Q: What does HSE give for a titanium atom occupying a scandium lattice site in delafossite ScCuO₂ in R3̄m (1 of 13 replaced)?
A: The theoretical electronic gap between occupied and empty levels is 2.326 eV, the net spin magnetic moment per cell is 1 μB and the maximum spin magnetic moment on a single atom is 0.775 μB.